First-principles data

DFT (r2SCAN) run on ZrHf2Se2S4, two-dimensional (2D) nanosheet finished: electron affinity = 5.10 eV
SCAN run on Si2GeN4 [P21/m], (010) surface, 7.4 Å film finished: electron affinity = 4.78 eV
PBEsol+D3(BJ) run on hexagonal GaSe [P-6m2], two-dimensional (2D) nanosheet, 4-layer stack finished: electron affinity = 4.21 eV; vs experimental value: GaSe (phase not stated): electron affinity 3.35 eV
DFT (PBE) run on rhombohedral ordered Si0.5Ge0.25Sn0.25 (11-20) surface [R3m], 6.1-Å-thick slab passivated with hydrogen finished: electron affinity = 3.33 eV